First-principles data

According to DFT-PBEsol, H-phase Ti2CS has a density of states within about 0.2 eV of the Fermi energy of 0.238 states/eV per atom.
When Cr (Im-3m) at ambient pressure is measured, the Young's modulus is 279.1 GPa (293 K) and the C12 is 66 GPa (single crystal). When Cr (bcc, Im-3m) at ambient pressure is measured, the shear modulus is 117 GPa and the C11 is 350 GPa. At the DFT-PBEsol level, α-chromium metal (2 GPa) shows a density of states within about 0.2 eV of the Fermi energy of 0.683 states/eV per atom, a mean Fermi velocity ⟨vF⟩ of 5.414 10⁵ m/s, a modulus of rigidity (Hill average) of 132.7 GPa, an isotropic Young's modulus in the Voigt–Reuss–Hill (VRH) scheme of 346.0 GPa, a single-crystal elastic constant C11 of 545.2 GPa and a single-crystal elastic constant C12 of 167.3 GPa.